Calculated properties

gas-phase reaction IrCl3 + N2H4 → Ir(NH2NH)Cl2 + HCl by r²SCAN-D4//ωB97X-D3(BJ) (remark: the same calculation in ωB97M-V missed its lab check on transition metals' reaction enthalpies; strong spin-orbit coupling is left out) → reaction enthalpy at 298 K -58.2 kJ/mol
gas-phase ligand-exchange reaction RuOF4 + AlI3 → RuOF3I + AlFI2 by PW6B95-D3(BJ)//ωB97X-D3(BJ) (remark: not checked against measurements) → reaction enthalpy at 298 K -115.2 kJ/mol
gas-phase ligand-exchange reaction SnH(CH3)3 + BH3 → SnH2(CH3)2 + BH2CH3 by r²SCAN-D4//ωB97X-D3(BJ) (remark: not checked against measurements) → reaction enthalpy at 298 K -36.6 kJ/mol
gas-phase ligand exchange Cu(P(CH3)3)Cp + Al(CH3)3 → Cu(P(CH3)3)(CH3) + Al(CH3)2Cp by PBE0-D3(BJ)//ωB97X-D3(BJ) (remark: not checked against measurements) → reaction enthalpy at 298 K 57.7 kJ/mol
gas-phase reaction WO(NH2)Cl3 + NH3 → WO(NH2)2Cl2 + HCl by ωB97M-V//ωB97X-D3(BJ) (remark: this method missed its lab check on transition metals' reaction enthalpies) → reaction enthalpy at 298 K 4.3 kJ/mol, Gibbs energy of reaction at 100 °C and 1 bar 9.8 kJ/mol, Gibbs energy of reaction at 200 °C and 1 bar 10.5 kJ/mol, Gibbs energy of reaction at 300 °C and 1 bar 11.1 kJ/mol, Gibbs energy of reaction at 400 °C and 1 bar 11.5 kJ/mol
gas-phase oxidative addition of CH4 to Ru(C6H6) to form RuH(C6H6)(CH3) by PBE0-D3(BJ)//ωB97X-D3(BJ) (ωB97X-V for some structures) (remark: the same calculation in ωB97M-V missed its lab check on transition metals' reaction enthalpies) → reaction enthalpy at 298 K -71.4 kJ/mol
gas-phase reaction Pt(CH3)2(CO)2 + HBr → Pt(CH3)Br(CO)2 + CH4 by PW6B95-D3(BJ)//ωB97X-D3(BJ) (remark: the same calculation in ωB97M-V missed its lab check on transition metals' reaction enthalpies) → reaction enthalpy at 298 K -126.0 kJ/mol
the gas-phase abstraction Rh(EtCp)(CO)2 + OH → Rh(cyclo[C(CHCH3)CHCHCHCH])(CO)2 + H2O by ωB97M-V//ωB97X-D3(BJ) (remark: this method missed its lab check on transition metals' reaction enthalpies) → reaction enthalpy at 298 K -120.2 kJ/mol, Gibbs energy of reaction at 100 °C and 1 bar -125.8 kJ/mol, Gibbs energy of reaction at 200 °C and 1 bar -127.2 kJ/mol, Gibbs energy of reaction at 300 °C and 1 bar -128.6 kJ/mol, Gibbs energy of reaction at 400 °C and 1 bar -130.0 kJ/mol
abstraction reaction Si(CH3)4 + Cl → Si(CH2)(CH3)3 + HCl in the gas phase by r²SCAN-D4//ωB97X-D3(BJ) → reaction enthalpy at 298 K -22.3 kJ/mol
gas-phase ligand-exchange reaction Ti(CH3)2Cl2 + Al(CH3)3 → Ti(CH3)3Cl + Al(CH3)2Cl by ωB97M-V//ωB97X-D3(BJ) (remark: not checked against measurements) → reaction enthalpy at 298 K 16.5 kJ/mol, Gibbs energy of reaction at 100 °C and 1 bar 10.1 kJ/mol, Gibbs energy of reaction at 200 °C and 1 bar 8.6 kJ/mol, Gibbs energy of reaction at 300 °C and 1 bar 7.1 kJ/mol, Gibbs energy of reaction at 400 °C and 1 bar 5.6 kJ/mol
the gas-phase ligand exchange WH2Cl4 + AlH3 → WH3Cl3 + AlH2Cl by ωB97M-V//ωB97X-D3(BJ) (remark: not checked against measurements) → reaction enthalpy at 298 K -131.3 kJ/mol, Gibbs energy of reaction at 100 °C and 1 bar -135.6 kJ/mol, Gibbs energy of reaction at 200 °C and 1 bar -136.8 kJ/mol, Gibbs energy of reaction at 300 °C and 1 bar -137.9 kJ/mol, Gibbs energy of reaction at 400 °C and 1 bar -139.1 kJ/mol
gas-phase reaction Hf(CH3O)Cl3 + CH3OH → Hf(CH3O)2Cl2 + HCl by r²SCAN-D4//ωB97X-D3(BJ) (remark: the same calculation in ωB97M-V missed its lab check on transition metals' reaction enthalpies) → reaction enthalpy at 298 K 11.2 kJ/mol
the gas-phase oxidative addition Pt(CH3)2(CO)2 + H2O → PtH(CH3)2(OH)(CO)2 by ωB97M-V//ωB97X-D3(BJ) (remark: this method missed its lab check on transition metals' reaction enthalpies; the path may end in a higher isomer of the product) → reaction enthalpy at 298 K 134.0 kJ/mol, Gibbs energy of reaction at 100 °C and 1 bar 187.7 kJ/mol, Gibbs energy of reaction at 200 °C and 1 bar 202.3 kJ/mol, Gibbs energy of reaction at 300 °C and 1 bar 216.8 kJ/mol, Gibbs energy of reaction at 400 °C and 1 bar 231.1 kJ/mol
gas-phase reaction Mo(CO)5 + B(OH)(OSiH3)2 → MoH(OB(OSiH3)2)(CO)5, second reactant: a molecular model of boron's hydroxyl; surface modeled: silica by PBE0-D3(BJ)//ωB97X-D3(BJ) (remark: not checked against measurements; the path may end in a higher isomer of the product) → reaction enthalpy at 298 K 4.1 kJ/mol
gas-phase reaction GeCl3F + HF → GeCl2F2 + HCl by CCSD(T)//ωB97X-D3(BJ) → reaction enthalpy at 298 K 3.5 kJ/mol
gas-phase protolysis MnCp2 + CH3C(O)OH → Mn(CH3C(O)O)Cp + CpH by PBE0-D3(BJ)//ωB97X-D3(BJ) (remark: the same calculation in ωB97M-V missed its lab check on transition metals' reaction enthalpies; a ground state's spin is unsure) → reaction enthalpy at 298 K -30.0 kJ/mol